Relaxed structures from a DFT study of Ga on Sn's site next to Ta on Sn's site in SnO2 (P42/mnm)

They can include metastable forms and reference structures, such as a clean host or a free molecule. Learned potentials proposed many of the starting structures, and made any amorphous part.

A periodic cell (GaO80Sn38Ta, charge +1, net moment 1 μB), relaxed in HSE06:
120
Lattice="9.5091 -4.7546 -6.3757 -4.7546 -9.5091 6.3757 -9.5091 4.7546 -6.3757" pbc="T T T"
O 0.917 -0.916 -11.128
O 1.457 -3.3 -9.555
O -1.389 -1.378 -9.563
O -3.284 1.457 -9.571
Ga 0.137 -0.137 -9.535
O -3.838 -5.67 -7.969
O -0.912 -3.816 -7.967
O 3.859 -3.837 -7.966
Sn 2.396 -2.404 -7.965
Sn -2.345 -2.345 -7.989
O -3.806 -0.905 -7.967
O -5.664 0.913 -7.977
O 0.92 -0.919 -7.915
O -3.345 -8.053 -6.362
O -1.481 -6.222 -6.363
O 3.3 -6.213 -6.372
Sn -0.012 -4.77 -6.375
Sn 4.763 -4.766 -6.371
Sn -4.742 -4.74 -6.373
O -3.279 -3.278 -6.391
O 1.462 -3.318 -6.378
O 6.243 -3.312 -6.352
O -6.209 -1.455 -6.378
O -1.41 -1.423 -6.373
Sn -4.753 0 -6.374
O -8.062 1.458 -6.38
O -3.306 1.469 -6.378
Sn -9.431 4.676 -6.408
O 0.903 -0.904 -4.858
O -0.938 -8.603 -4.777
O 3.837 -8.581 -4.776
Sn -2.403 -7.165 -4.763
Sn 2.369 -7.134 -4.78
Sn 7.17 -7.112 -4.763
Sn -7.213 -7.044 -4.774
O -3.838 -5.68 -4.778
O 0.905 -5.688 -4.779
O 5.703 -5.67 -4.777
O -5.677 -3.831 -4.784
O -0.923 -3.829 -4.786
O 3.849 -3.83 -4.782
Sn -7.137 -2.373 -4.783
Sn -2.379 -2.386 -4.783
Sn 2.374 -2.385 -4.79
O -8.6 -0.926 -4.785
O -3.815 -0.918 -4.789
O -5.671 0.922 -4.78
Sn -7.136 2.376 -4.78
O -5.671 -8.592 -4.711
O -1.46 -10.972 -3.178
Sn 0 -9.52 -3.185
Sn 4.761 -9.495 -3.188
O -3.391 -8.109 -3.188
O 1.45 -8.058 -3.185
O 6.234 -8.034 -3.186
O -6.211 -6.215 -3.195
O -1.486 -6.225 -3.188
O 3.302 -6.213 -3.189
Sn -0.013 -4.763 -3.19
Sn 4.763 -4.764 -3.191
Sn -9.547 -4.724 -3.179
Sn -4.753 -4.749 -3.188
O -8.066 -3.293 -3.188
O -3.295 -3.296 -3.186
O 1.451 -3.306 -3.202
O -6.209 -1.453 -3.189
O -10.975 -1.449 -3.182
O -1.447 -1.448 -3.203
Sn -9.507 -0.001 -3.186
Sn -4.744 -0.004 -3.191
O -3.268 1.441 -3.191
Sn 2.4 -11.898 -1.589
O 0.928 -10.436 -1.584
O -0.956 -8.597 -1.606
O 3.834 -8.59 -1.591
Sn -2.42 -7.152 -1.616
Sn -7.134 -7.124 -1.593
Sn 2.375 -7.132 -1.595
O -8.603 -5.671 -1.606
O -3.852 -5.685 -1.59
O 0.912 -5.678 -1.599
O -10.462 -3.829 -1.58
O -5.672 -3.825 -1.598
O -0.923 -3.826 -1.597
Sn -11.903 -2.368 -1.59
Sn -7.135 -2.376 -1.594
Sn -2.373 -2.372 -1.593
Sn 2.392 -2.404 -1.606
O -8.599 -0.929 -1.592
O -3.817 -0.918 -1.593
O 0.945 -0.946 -1.64
O -5.663 -8.601 -1.502
Ta -4.769 -9.492 -0.075
O -1.452 -10.971 -0.003
O 3.317 -10.983 0.024
Sn -0.024 -9.487 -0.015
O -3.338 -8.089 0.001
O 1.445 -8.048 -0.003
O -10.978 -6.21 -0.006
O -6.217 -6.19 -0.003
O -1.482 -6.222 -0.022
Sn -9.514 -4.759 0.002
Sn -0.009 -4.764 -0.005
Sn -4.752 -4.731 0.001
O -8.058 -3.303 -0.001
O -3.279 -3.282 0.011
O -1.444 -1.423 0.011
O -5.657 -8.603 1.51
O 0.88 -10.385 1.595
O -0.952 -8.576 1.585
Sn -7.132 -7.119 1.589
Sn -2.379 -7.11 1.592
O -8.592 -5.679 1.597
O -3.837 -5.672 1.589
O -0.915 -3.832 1.594
O -1.467 -10.961 3.174
Sn -4.752 -9.509 3.163
O -3.313 -8.051 3.174
O -6.188 -6.227 3.186
O -5.651 -8.611 4.789

A periodic cell (GaO80Sn38Ta), relaxed in HSE06:
120
Lattice="9.5091 -4.7546 -6.3757 -4.7546 -9.5091 6.3757 -9.5091 4.7546 -6.3757" pbc="T T T"
Sn 0 0 -12.72
O 0.907 -0.91 -11.122
O 1.456 -3.305 -9.553
Ga 0 0 -9.635
O -3.3 1.463 -9.551
O -1.403 -1.404 -9.544
O -3.823 -5.67 -7.974
O -0.921 -3.827 -7.964
O 3.84 -3.833 -7.969
Sn 2.378 -2.386 -7.969
Sn -2.355 -2.348 -7.991
O -3.825 -0.906 -7.96
O -5.689 0.926 -7.975
O 0.908 -0.911 -7.909
Ta 0 0 -6.477
O -3.305 -8.058 -6.385
O -1.469 -6.225 -6.359
O 3.3 -6.209 -6.375
Sn -0.014 -4.772 -6.374
Sn 4.761 -4.754 -6.375
Sn -4.745 -4.748 -6.378
O -3.282 -3.279 -6.391
O 1.453 -3.315 -6.379
O 6.22 -3.301 -6.378
O -6.215 -1.451 -6.378
O -1.42 -1.418 -6.374
Sn -4.77 0.017 -6.375
O -8.066 1.455 -6.376
O -3.306 1.468 -6.376
O 0.899 -0.903 -4.861
O -0.932 -8.599 -4.777
O 3.838 -8.585 -4.778
Sn -7.101 -7.157 -4.776
Sn -2.42 -7.174 -4.764
Sn 2.377 -7.132 -4.781
Sn 7.174 -7.089 -4.764
O -3.834 -5.674 -4.781
O 0.916 -5.679 -4.778
O 5.686 -5.664 -4.777
O -5.664 -3.823 -4.785
O -0.927 -3.825 -4.787
O 3.831 -3.834 -4.781
Sn -7.132 -2.377 -4.783
Sn -2.387 -2.378 -4.784
Sn 2.368 -2.384 -4.789
O -8.6 -0.931 -4.784
O -3.829 -0.912 -4.791
O -5.689 0.934 -4.78
Sn -7.163 2.403 -4.776
O -5.662 -8.599 -4.746
O -1.456 -10.972 -3.176
Sn -0.004 -9.515 -3.186
Sn 4.77 -9.5 -3.191
O -3.353 -8.105 -3.168
O 1.453 -8.055 -3.187
O 6.227 -8.035 -3.194
O -6.211 -6.204 -3.177
O -1.473 -6.228 -3.194
O 3.301 -6.209 -3.187
Sn -9.508 -4.764 -3.193
Sn -4.755 -4.757 -3.186
Sn -0.016 -4.763 -3.191
Sn 4.758 -4.749 -3.186
O -8.051 -3.304 -3.19
O -3.298 -3.297 -3.187
O 1.433 -3.29 -3.196
O -10.967 -1.457 -3.187
O -6.213 -1.45 -3.19
O -1.453 -1.45 -3.204
Sn -9.51 0.002 -3.186
Sn -4.757 0.009 -3.193
Sn 0 0 -3.201
O -3.279 1.449 -3.198
Sn 2.393 -11.89 -1.595
O 0.933 -10.436 -1.599
O -0.93 -8.603 -1.585
O 3.841 -8.584 -1.598
Sn -2.4 -7.161 -1.615
Sn -7.133 -7.123 -1.593
Sn 2.377 -7.132 -1.596
O -8.595 -5.675 -1.593
O -3.835 -5.682 -1.588
O 0.913 -5.679 -1.598
O -10.433 -3.835 -1.601
O -5.667 -3.823 -1.594
O -0.932 -3.839 -1.598
Sn -11.885 -2.38 -1.591
Sn -7.132 -2.377 -1.594
Sn -2.38 -2.374 -1.591
Sn 2.361 -2.374 -1.595
O -8.598 -0.932 -1.594
O -3.832 -0.919 -1.601
O 0.913 -0.918 -1.599
O -5.663 -8.598 -1.533
O -1.449 -10.977 -0.001
O 3.31 -10.964 0
Sn 0.014 -9.526 0.001
O -3.335 -8.091 0.002
O 1.459 -8.058 -0.002
O -10.975 -6.208 -0.002
O -6.209 -6.194 -0.003
O -1.473 -6.23 -0.015
Sn -9.516 -4.755 0.001
Sn -0.01 -4.761 -0.003
Sn -4.742 -4.738 0.002
O -8.055 -3.3 0.001
O -3.287 -3.284 0.017
O -1.45 -1.451 -0.009
O -5.654 -8.606 1.514
O 0.934 -10.443 1.596
O -0.926 -8.597 1.585
Sn -7.124 -7.125 1.587
Sn -2.368 -7.131 1.592
O -8.587 -5.675 1.595
O -3.829 -5.684 1.589
O -0.921 -3.835 1.595
O -1.476 -10.958 3.177
O -3.302 -8.059 3.172
O -6.188 -6.22 3.179
O -5.669 -8.592 4.777

A periodic cell (GaO80Sn38Ta, charge +1, net moment 1 μB), relaxed in DD-r2SCAN (24.3% exact exchange):
120
Lattice="9.4416 -4.7208 -6.343 -4.7208 -9.4416 6.343 -9.4416 4.7208 -6.343" pbc="T T T"
O 0.91 -0.908 -11.067
O 1.446 -3.279 -9.506
O -1.377 -1.366 -9.514
Ga 0.131 -0.131 -9.48
O -3.263 1.446 -9.524
O -3.81 -5.632 -7.928
O -0.907 -3.787 -7.925
O 3.83 -3.807 -7.925
Sn 2.379 -2.386 -7.924
Sn -2.329 -2.328 -7.949
O -3.778 -0.9 -7.926
O 0.917 -0.915 -7.876
O -5.625 0.91 -7.935
O -3.258 -3.257 -6.359
Sn -9.361 4.641 -6.375
O -3.323 -7.997 -6.329
O -1.469 -6.175 -6.329
O 3.279 -6.166 -6.339
Sn -4.709 -4.706 -6.341
Sn -0.012 -4.735 -6.342
Sn 4.73 -4.732 -6.338
O 1.449 -3.296 -6.345
O 6.196 -3.289 -6.319
O -6.163 -1.442 -6.345
O -1.402 -1.412 -6.339
Sn -4.719 0.001 -6.341
O -8.008 1.449 -6.346
O -3.281 1.455 -6.346
O -0.933 -8.54 -4.752
O 3.806 -8.518 -4.752
Sn 2.352 -7.082 -4.756
Sn -7.164 -6.992 -4.75
O -3.809 -5.641 -4.754
O 0.901 -5.648 -4.754
O 5.665 -5.63 -4.752
O -5.639 -3.801 -4.759
O -0.918 -3.799 -4.761
O 3.821 -3.8 -4.758
Sn -7.086 -2.356 -4.758
Sn -2.365 -2.369 -4.758
Sn 2.358 -2.368 -4.765
O -8.537 -0.921 -4.76
O -3.787 -0.912 -4.764
O 0.9 -0.899 -4.831
O -5.633 0.92 -4.756
Sn -7.087 2.362 -4.754
O -5.636 -8.526 -4.689
Sn -2.386 -7.114 -4.738
Sn 7.12 -7.06 -4.738
O -1.447 -10.892 -3.161
Sn 0 -9.451 -3.169
Sn 4.726 -9.427 -3.171
O -3.368 -8.052 -3.172
O 1.438 -8.002 -3.168
O 6.186 -7.978 -3.17
O -6.165 -6.168 -3.18
O -1.473 -6.177 -3.171
O 3.281 -6.167 -3.172
Sn -9.479 -4.689 -3.162
Sn -4.72 -4.715 -3.172
Sn -0.013 -4.728 -3.174
Sn 4.73 -4.729 -3.175
O -8.011 -3.271 -3.171
O -3.274 -3.274 -3.168
O 1.44 -3.284 -3.186
O -10.895 -1.436 -3.164
O -6.163 -1.44 -3.173
O -1.435 -1.435 -3.186
Sn -9.439 0 -3.169
Sn -4.71 -0.002 -3.175
O -3.246 1.43 -3.174
Sn 2.383 -11.813 -1.58
O 0.924 -10.363 -1.576
O -0.951 -8.533 -1.598
O 3.803 -8.526 -1.583
Sn -7.081 -7.075 -1.587
Sn -2.403 -7.1 -1.61
Sn 2.358 -7.08 -1.587
O -8.539 -5.633 -1.598
O -3.823 -5.645 -1.582
O 0.909 -5.638 -1.591
O -10.39 -3.8 -1.572
O -5.635 -3.795 -1.59
O -0.917 -3.795 -1.588
Sn -11.819 -2.351 -1.581
Sn -7.084 -2.358 -1.586
Sn -2.356 -2.354 -1.584
Sn 2.376 -2.387 -1.597
O -8.535 -0.923 -1.583
O -3.788 -0.912 -1.585
O 0.941 -0.94 -1.632
O -5.62 -8.542 -1.512
Ta -4.735 -9.425 -0.073
O -1.44 -10.89 -0.002
O 3.295 -10.901 0.025
Sn -0.025 -9.417 -0.015
O -3.314 -8.028 0.002
O 1.433 -7.991 -0.003
O -10.9 -6.162 -0.005
O -1.469 -6.174 -0.022
O -6.168 -6.147 -0.005
Sn -9.446 -4.724 0.001
Sn -4.718 -4.697 0.001
Sn -0.009 -4.729 -0.005
O -8.003 -3.28 -0.001
O -3.258 -3.26 0.012
O -1.433 -1.41 0.012
O -5.62 -8.538 1.506
O 0.874 -10.31 1.587
O -0.948 -8.511 1.577
Sn -7.082 -7.067 1.581
Sn -2.361 -7.056 1.585
O -8.529 -5.64 1.588
O -3.808 -5.632 1.581
O -0.911 -3.803 1.586
Sn -4.719 -9.44 3.148
O -1.455 -10.881 3.158
O -3.291 -7.994 3.158
O -6.143 -6.18 3.169
O -5.613 -8.547 4.767

A periodic cell (GaO80Sn38Ta), relaxed in DD-r2SCAN (24.3% exact exchange):
120
Lattice="9.4416 -4.7208 -6.343 -4.7208 -9.4416 6.343 -9.4416 4.7208 -6.343" pbc="T T T"
Sn 0 0.001 -12.651
O 0.903 -0.905 -11.062
Ga 0 0.001 -9.582
O 1.445 -3.284 -9.503
O -1.39 -1.391 -9.493
O -3.279 1.452 -9.501
O -3.794 -5.632 -7.932
O -0.916 -3.797 -7.922
O 3.811 -3.803 -7.926
Sn 2.361 -2.368 -7.927
Sn -2.338 -2.332 -7.95
O -3.796 -0.901 -7.918
O 0.903 -0.905 -7.875
O -5.649 0.922 -7.933
O -3.283 -8.002 -6.351
O -3.261 -3.258 -6.358
Ta 0 0.001 -6.441
O -1.456 -6.179 -6.324
O 3.279 -6.163 -6.341
Sn -4.711 -4.714 -6.345
Sn -0.013 -4.737 -6.34
Sn 4.728 -4.72 -6.341
O 1.44 -3.291 -6.345
O 6.174 -3.279 -6.343
O -6.168 -1.438 -6.344
O -1.411 -1.408 -6.339
Sn -4.735 0.018 -6.341
O -8.01 1.444 -6.342
O -3.282 1.455 -6.343
O -0.927 -8.536 -4.751
O 3.808 -8.522 -4.752
Sn 2.36 -7.081 -4.755
O -3.805 -5.636 -4.755
O 0.913 -5.639 -4.752
O 5.648 -5.625 -4.751
O -5.625 -3.793 -4.759
O -0.922 -3.796 -4.761
O 3.802 -3.805 -4.755
Sn -7.081 -2.36 -4.757
Sn -2.372 -2.362 -4.758
Sn 2.352 -2.367 -4.762
O -8.537 -0.926 -4.758
O -3.8 -0.907 -4.765
O 0.896 -0.899 -4.831
O -5.65 0.931 -4.754
O -5.623 -8.536 -4.719
Sn -7.051 -7.106 -4.75
Sn -2.404 -7.124 -4.738
Sn 7.125 -7.037 -4.738
Sn -7.111 2.386 -4.75
O -1.442 -10.892 -3.158
Sn -0.004 -9.446 -3.168
Sn 4.737 -9.432 -3.173
O -3.331 -8.049 -3.15
O 1.441 -7.998 -3.169
O 6.181 -7.98 -3.177
O -6.166 -6.156 -3.16
O -1.46 -6.181 -3.177
O 3.28 -6.163 -3.17
Sn -9.439 -4.73 -3.175
Sn -4.721 -4.722 -3.168
Sn -0.016 -4.729 -3.173
Sn 4.725 -4.715 -3.168
O -7.995 -3.282 -3.172
O -3.276 -3.276 -3.169
O 1.422 -3.268 -3.179
O -10.886 -1.444 -3.169
O -6.167 -1.437 -3.172
O -1.441 -1.437 -3.186
Sn -9.442 0.003 -3.168
Sn -4.723 0.01 -3.175
Sn 0 0.001 -3.181
O -3.258 1.437 -3.18
Sn 2.376 -11.805 -1.585
O 0.929 -10.363 -1.59
O -0.925 -8.539 -1.575
O 3.812 -8.521 -1.588
Sn -7.082 -7.073 -1.584
Sn -2.382 -7.109 -1.607
Sn 2.36 -7.081 -1.586
O -8.531 -5.637 -1.583
O -3.805 -5.643 -1.579
O 0.909 -5.64 -1.588
O -10.36 -3.806 -1.592
O -5.628 -3.793 -1.584
O -0.927 -3.809 -1.589
Sn -11.8 -2.363 -1.581
Sn -7.081 -2.36 -1.585
Sn -2.362 -2.356 -1.581
Sn 2.345 -2.356 -1.585
O -8.534 -0.926 -1.584
O -3.802 -0.914 -1.591
O 0.909 -0.912 -1.588
O -5.624 -8.536 -1.532
O -1.438 -10.895 0
O 3.289 -10.884 0.001
Sn 0.015 -9.458 0.002
O -3.309 -8.032 0.004
O 1.448 -8.003 0
O -10.895 -6.161 -0.001
O -1.459 -6.182 -0.015
O -6.161 -6.15 -0.002
Sn -9.448 -4.721 0.002
Sn -4.707 -4.703 0.003
Sn -0.01 -4.726 -0.002
O -8 -3.277 0.002
O -3.264 -3.261 0.019
O -1.437 -1.438 -0.008
O -5.617 -8.541 1.511
O 0.929 -10.371 1.589
O -0.92 -8.533 1.578
Sn -7.073 -7.073 1.581
Sn -2.349 -7.078 1.585
O -8.523 -5.636 1.588
O -3.799 -5.645 1.582
O -0.916 -3.805 1.588
O -1.463 -10.878 3.163
O -3.28 -8.003 3.157
O -6.142 -6.173 3.164
O -5.63 -8.528 4.755

A periodic cell (GaO80Sn38Ta, charge +1, net moment 1 μB), relaxed in HSEsol:
120
Lattice="9.4363 -4.7181 -6.3447 -4.7181 -9.4363 6.3447 -9.4363 4.7181 -6.3447" pbc="T T T"
O 0.909 -0.907 -11.068
O 1.446 -3.276 -9.508
O -1.379 -1.363 -9.517
Ga 0.124 -0.124 -9.485
O -3.259 1.444 -9.525
Sn -2.329 -2.326 -7.95
O -3.807 -5.627 -7.931
O -0.906 -3.784 -7.928
O 3.829 -3.805 -7.927
Sn 2.377 -2.383 -7.927
O -3.777 -0.897 -7.928
O 0.914 -0.912 -7.879
O -5.623 0.909 -7.938
O -3.256 -3.253 -6.361
Sn -9.361 4.644 -6.371
O -3.321 -7.989 -6.331
O -1.468 -6.173 -6.332
O 3.275 -6.164 -6.341
Sn -4.705 -4.704 -6.342
Sn -0.012 -4.732 -6.344
Sn 4.727 -4.729 -6.34
O 1.449 -3.293 -6.347
O 6.197 -3.29 -6.321
O -6.161 -1.442 -6.347
O -1.401 -1.411 -6.342
Sn -4.718 0.003 -6.343
O -8.003 1.449 -6.348
O -3.279 1.456 -6.348
O -0.932 -8.536 -4.753
O 3.805 -8.514 -4.753
Sn 2.351 -7.079 -4.757
Sn -7.152 -6.995 -4.751
O -3.805 -5.634 -4.755
O 0.899 -5.644 -4.756
O 5.658 -5.627 -4.753
O -5.635 -3.8 -4.761
O -0.917 -3.798 -4.763
O 3.819 -3.798 -4.759
Sn -7.082 -2.354 -4.759
Sn -2.363 -2.367 -4.76
Sn 2.356 -2.366 -4.766
O -8.533 -0.919 -4.762
O -3.785 -0.91 -4.766
O 0.898 -0.897 -4.835
O -5.63 0.919 -4.757
Sn -7.084 2.362 -4.756
O -5.626 -8.526 -4.681
Sn -2.385 -7.109 -4.74
Sn 7.114 -7.056 -4.74
O -1.446 -10.887 -3.162
Sn 0 -9.447 -3.17
Sn 4.724 -9.422 -3.172
O -3.368 -8.045 -3.173
O 1.438 -7.996 -3.169
O 6.184 -7.972 -3.17
O -6.16 -6.166 -3.18
O -1.473 -6.176 -3.172
O 3.277 -6.164 -3.173
Sn -9.472 -4.689 -3.164
Sn -4.717 -4.711 -3.173
Sn -0.013 -4.725 -3.175
Sn 4.725 -4.726 -3.175
O -8.005 -3.268 -3.173
O -3.27 -3.27 -3.17
O 1.438 -3.279 -3.186
O -10.889 -1.437 -3.166
O -6.161 -1.44 -3.174
O -1.435 -1.435 -3.188
Sn -9.434 0.001 -3.17
Sn -4.708 -0.001 -3.176
O -3.243 1.43 -3.176
Sn 2.382 -11.806 -1.581
O 0.924 -10.357 -1.576
O -0.95 -8.531 -1.598
O 3.802 -8.523 -1.583
Sn -7.077 -7.071 -1.586
Sn -2.401 -7.096 -1.609
Sn 2.357 -7.076 -1.587
O -8.534 -5.63 -1.599
O -3.821 -5.641 -1.582
O 0.907 -5.634 -1.591
O -10.382 -3.8 -1.573
O -5.63 -3.794 -1.59
O -0.916 -3.793 -1.589
Sn -11.812 -2.35 -1.582
Sn -7.08 -2.357 -1.586
Sn -2.355 -2.352 -1.585
Sn 2.372 -2.383 -1.597
O -8.532 -0.922 -1.584
O -3.788 -0.911 -1.586
O 0.937 -0.936 -1.629
O -5.617 -8.537 -1.51
Ta -4.73 -9.421 -0.074
O -1.44 -10.885 -0.002
O 3.296 -10.899 0.024
Sn -0.023 -9.415 -0.014
O -3.312 -8.024 0.001
O 1.433 -7.986 -0.003
O -10.894 -6.159 -0.005
O -1.468 -6.172 -0.022
O -6.166 -6.143 -0.005
Sn -9.44 -4.722 0.001
Sn -4.715 -4.694 0.001
Sn -0.009 -4.726 -0.005
O -7.997 -3.278 -0.001
O -3.255 -3.257 0.012
O -1.435 -1.409 0.012
O -5.615 -8.535 1.502
O 0.877 -10.308 1.587
O -0.945 -8.509 1.577
Sn -7.076 -7.064 1.581
Sn -2.359 -7.054 1.584
O -8.525 -5.635 1.588
O -3.807 -5.629 1.581
O -0.91 -3.801 1.587
Sn -4.717 -9.434 3.15
O -1.456 -10.875 3.159
O -3.288 -7.989 3.158
O -6.139 -6.178 3.17
O -5.609 -8.542 4.768

A periodic cell (GaO80Sn38Ta), relaxed in HSEsol:
120
Lattice="9.4363 -4.7181 -6.3447 -4.7181 -9.4363 6.3447 -9.4363 4.7181 -6.3447" pbc="T T T"
Sn 0 0.001 -12.654
O 0.9 -0.902 -11.063
Ga 0 0.001 -9.581
O 1.445 -3.282 -9.505
O -1.388 -1.39 -9.494
O -3.277 1.453 -9.504
Sn -2.337 -2.329 -7.951
O -3.792 -5.628 -7.934
O -0.914 -3.796 -7.924
O 3.81 -3.802 -7.928
Sn 2.359 -2.366 -7.929
O -3.795 -0.899 -7.92
O 0.902 -0.903 -7.876
O -5.646 0.921 -7.935
O -3.281 -7.997 -6.353
O -3.258 -3.255 -6.36
Ta 0 0.001 -6.443
O -1.457 -6.177 -6.325
O 3.276 -6.16 -6.342
Sn -4.708 -4.711 -6.346
Sn -0.014 -4.735 -6.342
Sn 4.725 -4.717 -6.343
O 1.44 -3.289 -6.347
O 6.172 -3.276 -6.345
O -6.166 -1.438 -6.345
O -1.41 -1.407 -6.341
Sn -4.733 0.018 -6.343
O -8.005 1.444 -6.343
O -3.28 1.456 -6.344
O -0.926 -8.532 -4.752
O 3.807 -8.518 -4.754
Sn -7.046 -7.102 -4.751
Sn 2.359 -7.077 -4.756
O -3.804 -5.631 -4.756
O 0.911 -5.635 -4.753
O 5.644 -5.621 -4.752
O -5.62 -3.792 -4.76
O -0.92 -3.794 -4.763
O 3.8 -3.804 -4.757
Sn -7.077 -2.358 -4.758
Sn -2.37 -2.36 -4.76
Sn 2.35 -2.365 -4.764
O -8.534 -0.925 -4.76
O -3.799 -0.905 -4.767
O 0.893 -0.897 -4.837
O -5.646 0.93 -4.755
Sn -7.108 2.386 -4.751
O -5.618 -8.533 -4.718
Sn -2.403 -7.121 -4.738
Sn 7.121 -7.032 -4.738
O -1.441 -10.888 -3.159
Sn -0.004 -9.441 -3.169
Sn 4.735 -9.427 -3.174
O 1.441 -7.993 -3.17
O 6.179 -7.973 -3.177
O -6.164 -6.153 -3.161
O -1.461 -6.18 -3.177
O 3.278 -6.16 -3.17
Sn -9.434 -4.728 -3.177
Sn -4.718 -4.719 -3.169
Sn -0.016 -4.726 -3.174
Sn 4.722 -4.712 -3.169
O -7.99 -3.28 -3.173
O -3.273 -3.272 -3.17
O 1.42 -3.264 -3.18
O -10.881 -1.444 -3.17
O -6.165 -1.437 -3.173
O -1.441 -1.437 -3.187
Sn -9.437 0.003 -3.169
Sn -4.72 0.011 -3.177
Sn 0 0.001 -3.183
O -3.253 1.437 -3.182
O -3.33 -8.045 -3.149
Sn 2.375 -11.798 -1.586
O 0.928 -10.356 -1.591
O -0.923 -8.536 -1.575
O 3.811 -8.517 -1.589
Sn -7.077 -7.069 -1.585
Sn -2.381 -7.106 -1.606
Sn 2.359 -7.077 -1.587
O -8.528 -5.633 -1.583
O -3.804 -5.639 -1.579
O 0.907 -5.636 -1.589
O -10.353 -3.805 -1.592
O -5.623 -3.791 -1.584
O -0.926 -3.807 -1.589
Sn -11.793 -2.362 -1.582
Sn -7.077 -2.358 -1.585
Sn -2.361 -2.355 -1.582
Sn 2.343 -2.355 -1.586
O -8.531 -0.925 -1.584
O -3.801 -0.912 -1.592
O 0.907 -0.91 -1.589
O -5.62 -8.532 -1.531
O -1.438 -10.891 0
O 3.287 -10.879 0.001
Sn 0.015 -9.453 0.002
O -3.308 -8.028 0.004
O 1.448 -7.997 -0.001
O -10.89 -6.159 -0.001
O -1.46 -6.18 -0.015
O -6.158 -6.146 -0.003
Sn -9.443 -4.718 0.002
Sn -4.704 -4.7 0.003
Sn -0.01 -4.724 -0.002
O -7.994 -3.275 0.002
O -3.261 -3.258 0.02
O -1.437 -1.438 -0.008
O -5.611 -8.538 1.508
O 0.928 -10.365 1.589
O -0.919 -8.53 1.578
Sn -7.068 -7.069 1.58
Sn -2.348 -7.075 1.585
O -8.519 -5.631 1.588
O -3.798 -5.641 1.582
O -0.914 -3.803 1.589
O -1.464 -10.872 3.163
O -3.277 -7.998 3.158
O -6.138 -6.171 3.165
O -5.625 -8.525 4.756
